Simulation summary

Compound & Symmetry & Functional & Largest lasting moment of a d shell in the paramagnet [μB] & Largest instantaneous moment of a d shell [μB] & Mass enhancement of the quasiparticles \\
\hline
AlGaNiAg & P4mm & PBEsol+DMFT & 0.033 & 0.937 & 1.075 \\
RhPt & R$\bar{3}$m & PBEsol+DMFT & 0.182 & 1.297 & 1.148 \\